DFT results

Q: What does r²SCAN+rVV10 give for the etch step (*O)3Si(CH3) + HF(g) + H2O(g) → (*O)2SiF(CH3) + *OH + H2O(g) (HF breaking the Si-O back bond, with H2O as the proton's relay) on amorphous SiO2 with 4.1 Si-CH3 per nm² (at the Si that starts bonded to O at 1.61, O at 1.64, O at 1.66 and C at 1.84 Å, whose 1.66 Å bond breaks, 1.45 nm² cell) (remark: not checked against measurements; one patch of a glass that a learned potential made; one site of one small amorphous model)?
A: The co-adsorption energy of both molecules before reaction (negative if bound) is -1.14 eV and the reaction energy (from the separated reactants to the separated products, at the best site found) is -1.86 eV.

Task: estimate the r²SCAN+rVV10 result for the etch step (*Ge)(*Si)(*SiH)SiF + HF(g) + H2O(g) → (*Ge)(*Si)SiF2 + *SiH2 + H2O(g) (HF breaking the Si-Si dimer bond, with H2O as the proton's relay; Ge in place of one of the site's Si neighbours) on Si(100)-(2×1) passivated with one H per dimer atom (two per dimer) (1.18 nm² surface cell) (remark: not checked against measurements).
Answer: co-adsorption energy of both molecules before reaction (negative if bound) -0.83 eV, reaction energy (from the separated reactants to the separated products) -1.59 eV, reaction energy (from the separated reactants to the adsorbed products, before desorption) -1.82 eV and desorption energy of the gaseous product 0.23 eV

Q: What does rev-vdW-DF2//r²SCAN+rVV10 give for the etch step (*N)SiF3 + HF(g) + NH3(g) → *NH + NH3(g) + SiF4(g) (HF breaking the last Si-N back bond, with NH3 as the proton's relay; once the site has reacted with 2 HF; the site also has a dative bond to *NH2) on NH2/NH-terminated a-Si3N4 (4.3 NH2 nm⁻², 4.3 NH nm⁻²) (1.16 nm² surface cell, reaction at Si breaking its 1.73 Å bond, initial-state bond distances 1.61, 1.61, 1.63 Å (F) and 1.73, 2.15 Å (N)) (remark: not checked against measurements; one patch of a glass that a learned potential made; one site of one small amorphous model; the surface is metastable, as it has a lower form)?
A: The co-adsorption energy of both molecules before reaction (negative if bound) is -1.33 eV.